{"compound": "bare InAs(110)", "system": "reaction SiMe3(NMe2) → SiMe3* + NMe2* (dissociative adsorption), 1.57 nm² cell", "method": "r²SCAN+rVV10", "Si-As bond length of the newly formed bond in the product [Å]": 2.37, "N-In bond length of the newly formed bond in the product [Å]": 2.08}